Calculated properties

Compound, Case, Functional, Remark, Isotropic C-13 hyperfine coupling of the atom with the most spin at charge state +1 [MHz]
C dangling bond (backed by three Si) with added OH near the interface of SiO2 on the polar faces of 4H-SiC, "0.9 Å into the 4H-SiC from interface 2, the C face, (000-1), of 4H-SiC against SiO2", HSE06, one site in one model; this method missed its lab check, 12.4